Computed values

an isolated pair of neutral Si and Ag atoms, lowest electronic state found, relative to the separate atoms / scalar-relativistic CCSD(T) (remark: not checked against measurements) / V(r = 2 Å) -1.035 eV / V(r = 2.2 Å) -1.699 eV
a-InGaZnO4 (low density, 5.24 g/cc), O atom (bonded to 1 Ga and 3 Zn at 1.90 to 2.02 Å), defect-free, quenched sample 5 / LAK on r²SCAN geometries (remark: such values missed their lab check; a learned potential made the glass) / C_Q (e²qQ/h) of ¹⁷O 2.22 MHz
polar orthorhombic Hf0.5Zr0.5O2 with Si substituting for 6.25% of the cations, stress-free, one quasi-random Hf15Zr15Si2O64 cell, single domain, axis 1 the long one and 3 along the polarization as counted from fluorite / r²SCAN (remark: not checked against measurements) / elastic stiffness constant C11 255 GPa / elastic stiffness constant C22 363 GPa / elastic stiffness constant C33 365 GPa / elastic stiffness constant C23 118 GPa / elastic stiffness constant C13 64 GPa / elastic stiffness constant C12 99 GPa
m-zirconium(IV) oxide, bismuth dopant on a zirconium site / r²SCAN / bismuth Bader net charge at a total defect charge of +1 2.65 e / bismuth Bader net charge at a total defect charge of -1 2.04 e
interstitial H at the interfaces of Si3N4 on both polar surfaces of GaN, 0.2 Å into the amorphous Si3N4 from interface 2, the N face, (000-1), of GaN against Si3N4, bonded to 1 N at charge +1, bonded to 1 N at charge -1 / HSE06 (remark: one site in one model; shallow levels aren't counted; the H stays a proton, with its electrons on the stack's own atoms; its depth differs with its charge) / lowest-energy charge state with the Fermi level at the GaN valence band edge 1 e / equilibrium charge state with E_F at the conduction band edge of GaN -1 e
wurtzite AlN with Mg on 25% of the cation sites and Ta on 12.5% of the cation sites, (0001) film at +1% biaxial strain, one quasi-random Al30Mg12Ta6N48 cell, uniform polarization reversal through the layered hexagonal structure / PBEsol (remark: the same calculation in r2SCAN+rVV10 missed its lab check; real films switch at far lower fields) / intrinsic coercive field from max. dE/dP along the path, forward switching 13.9 MV/cm / homogeneous-switching coercive field from the path's steepest slope, backward 12.8 MV/cm
Al interstitial in a-Ni50Ta50, relaxed from the largest voids, mean over sites / PBEsol on r²SCAN geometries (remark: not checked against measurements; a learned potential made the glass) / solution energy with respect to elemental bulk Al 0.00 eV / E_sol at the TS of the minimum-barrier hop (vs. bulk Al) 1.13 eV
HfO2(-111) (monoclinic, hydroxylated, 2.3 terminal OH nm⁻² + 2.3 bridging OH nm⁻²), P atom (bonded to 3 O and C) of intact adsorbed BuPO3H2, coverage 0.76 per nm² / r²SCAN on r²SCAN+rVV10 geometries (remark: at best metastable, as a reacted form is lower) / ground-state Bader charge of P 3.52 e / final-state Bader charge of P, including the core-hole charge 2.83 e / Bader electron gain ΔN of the adsorbate in response to core ionization (overestimates the transferred charge) 0.16
bare Cu(111), ordered monolayer of the thiol C7H8S (R-SH → RS* + ½ H2, R = benzyl), 5.21 molecules per nm², 2 per cell / rev-vdW-DF2 (remark: this kind of calculation missed its lab check; without the metal adatoms that real thiolates bind) / molecular layer thickness, taken as the vertical distance from the uncoated surface's top atom to the layer's top atom, H not counted 7.1 angstrom
amorphous indium gallium zinc oxide with an atomic ratio of In:Ga:Zn = 5:1:6, Zn atom (bonded to 5 O; 2.75 Å from the defect) at interstitial H (charge +1; as a hydroxyl; nearest metals Zn at 2.6 Å, Zn at 2.6 Å, In at 2.6 Å, Zn at 2.8 Å and Zn at 2.8 Å) / r²SCAN (remark: not checked against measurements; a learned potential made the glass; includes a lasting rearrangement of the glass; without the cell's charged background, about 0.2 eV higher per unit of positive charge; with the core hole its sign may differ) / initial-state zinc 1s core-electron binding energy minus its mean value in the film without defects -0.22 eV / initial-state ΔBE(Zn 1s) vs. the same atom without the defect 0.04 eV
[1-100]-tilt symmetric grain boundary on (11-27) in hcp-Ru / r²SCAN / min. Ru-Ru interatomic distance, d_min 2.37 angstrom
gas-phase reaction [LuCl3]2 → 2 LuCl3 / CCSD(T)//PBE0-D3(BJ) (remark: not checked against measurements) / ΔH_diss at 298 K 226.8 kJ/mol